Simulation summary

Ni3CoSi8 [Cmmm, #65], +1.5% biaxial strain in the (010) plane; DFT-LDA; electronic density of states near the Fermi level (within about 0.4 eV): 0.207 states/eV per atom
HfZrV6Ge4 [Amm2], +1.2% biaxial strain in the (001) plane; HISS (remark: doubtful: the average over energy may be far from the value at the Fermi level itself, and can even change the other way); electronic density of states near the Fermi level (within about 0.4 eV): 0.265 states/eV per atom
VRe3S4Te4 [R3m, #160]; MS0; electronic density of states near the Fermi level (within about 0.4 eV): 0.378 states/eV per atom
MnCoNi14 [Amm2], -3.6% uniaxial strain along [010], other dimensions held; r2SCAN meta-GGA; electronic density of states near the Fermi level (within about 0.4 eV): 1.021 states/eV per atom; electron spin polarization in an energy window around EF: -71.37 %; largest local magnetic moment (spin contribution): 3.437 Bohr magnetons; strain energy: 17.43 meV per atom; tension-positive uniaxial stress: -15.29 GPa
TiCo2Al [P4/mmm], on the lattice of MnCo2Al; OFR2; electronic density of states near the Fermi level (within about 0.4 eV): 0.769 states/eV per atom
Ga3Al3N4As2 [P3m1], on the lattice of Ga3Al3N4P2; DFT-LDA; electronic density of states near the Fermi level (within about 0.4 eV): 0.124 states/eV per atom
SnNbTiS6 [P-31c, #163], on the lattice of HfNbSnS6; DFT-LDA (remark: doubtful: the average over energy may be far from the value at the Fermi level itself, and can even change the other way); electronic density of states near the Fermi level (within about 0.4 eV): 0.282 states/eV per atom
CoFeY2Ge4 [C2, #5], +1.5% biaxial strain in the (001) plane; r2SCAN meta-GGA; electronic density of states near the Fermi level (within about 0.4 eV): 0.676 states/eV per atom; strain energy: 3.648 meV per atom; mean in-plane stress σ∥ (positive = tensile): 2.274 GPa
ZrNb2ReS8 [P3m1], +6.75% shear strain between [1-100] and [11-20]; v2-sregTM; electronic density of states near the Fermi level (within about 0.4 eV): 0.535 states/eV per atom
Pt3MnSe8 [C2/m, #12]; rev-vdW-DF2; electronic density of states near the Fermi level (within about 0.4 eV): 0.358 states/eV per atom; electron spin polarization in an energy window around EF: -28.52 %; largest local magnetic moment (spin contribution): 2.648 Bohr magnetons
Al2Fe2Y [I4/mmm, #139], spins ferromagnetic; AM05; electronic density of states near the Fermi level (within about 0.4 eV): 1.051 states/eV per atom; electron spin polarization in an energy window around EF: -26.75 %; largest local magnetic moment (spin contribution): 0.720 Bohr magnetons
CuLaSb2O7Cl [P4/mmm, #123]; MS0; electronic density of states near the Fermi level (within about 0.4 eV): 0.222 states/eV per atom; largest local magnetic moment (spin contribution): 0.000 Bohr magnetons
Ni2NpGe2 [P4/mmm, #123], +0.5% uniaxial strain along [001]; PBEsol+SOC; electronic density of states near the Fermi level (within about 0.4 eV): 1.589 states/eV per atom; largest local magnetic moment (spin contribution): 3.149 Bohr magnetons; maximum absolute m_orb over all atomic sites: 3.219 Bohr magnetons
Au4TiTa7 [I4mm, #107]; r2SCAN meta-GGA; electronic density of states near the Fermi level (within about 0.4 eV): 0.803 states/eV per atom
Pd4AgAu2 [C2], C2 order; r2SCAN meta-GGA; electronic density of states near the Fermi level (within about 0.4 eV): 0.981 states/eV per atom; energy relative to the C2/c ordering: -0.937 meV per atom
PtMo3S7Te [Pm, #6], -2.4% uniaxial strain along [100]; OFR2 (remark: doubtful: the average over energy may be far from the value at the Fermi level itself, and can even change the other way); electronic density of states near the Fermi level (within about 0.4 eV): 0.142 states/eV per atom
Ga3B4N4P3 [R3m, #160], at 1.5 GPa; SCAN+rVV10; electronic density of states near the Fermi level (within about 0.4 eV): 0.089 states/eV per atom
Ru4Pt2NiAl7 [C2/m]; HSE06 hybrid DFT; electronic density of states near the Fermi level (within about 0.4 eV): 0.116 states/eV per atom
NiZrGe [Pnma, #62], +1% uniaxial strain along [100]; mBEEF; electronic density of states near the Fermi level (within about 0.4 eV): 0.434 states/eV per atom
Mn5FeC2 [Pmn21], at 4 GPa; LAK; electronic density of states near the Fermi level (within about 0.4 eV): 1.080 states/eV per atom
Re3NbS4Se4 [P-6m2, #187]; v2-sregTM; electronic density of states near the Fermi level (within about 0.4 eV): 0.670 states/eV per atom
Mg7Pd3 [Im-3m, #229], on the lattice of Pd3In7; AM05 (remark: doubtful); electronic density of states near the Fermi level (within about 0.4 eV): 0.388 states/eV per atom
VNiAs [Pnma], +3% uniaxial strain along [100]; MGGAC; electronic density of states near the Fermi level (within about 0.4 eV): 0.563 states/eV per atom
GaCo3Fe2 [P-3m1, #164]; r2SCAN meta-GGA; electronic density of states near the Fermi level (within about 0.4 eV): 0.273 states/eV per atom; electron spin polarization in an energy window around EF: 14.93 %; largest local magnetic moment (spin contribution): 2.977 Bohr magnetons